DFT results

crystal	system	functional	remark	result
alpha-Al2O3	carbon–fluorine complex (C_O–F_O), charge +1, spin 1, about C1 symmetry, nucleus: Al with 5 O at 1.85 to 1.99 Å and 1 C at 1.97 Å, 1.97 Å from the atom with the most spin	HSE	the ground state is unsure	²⁷Al C_Q -7.78 MHz; η_EFG 0.39; net spin within the atom's Voronoi cell 0.039 electrons; s-orbital spin population in the atom's PAW sphere 0.003 electrons; p-projected spin magnetization within the atom's PAW sphere 0.011 electrons; N_d↑ − N_d↓ in the atom's PAW sphere 0.010 electrons
AlN	gold at the aluminum position (Au_Al), charge +2, spin 1, about C3v symmetry, nucleus: Al with 4 N at 1.87 to 1.96 Å, 3.11 Å from the atom with the most spin, mean of 3 alike	HSE	-	²⁷Al C_Q 6.32 MHz; η_EFG 0.48; net spin within the atom's Voronoi cell 0.002 electrons; p-projected spin magnetization within the atom's PAW sphere 0.001 electrons